Computed values

| Compound | Space group | System | Theory | Remark | Isotropic hyperfine parameter a for ⁴⁷Ti [MHz] |
|---|---|---|---|---|---|
| rutile titanium(IV) oxide | P4$_2$/mnm, #136 | substitutional molybdenum on the titanium site, charge -1, spin 3/2, about D2h symmetry, nucleus: Ti with 6 O at 1.90 to 2.01 Å, 2.95 Å from the atom with the most spin, mean of 2 alike | PBEsol on HSE06 geometries | hardly checked against measurements for such a metal; much of the isotropic part may be the PAW potential's error; the orbital term is left out, and may be large | -0.51 |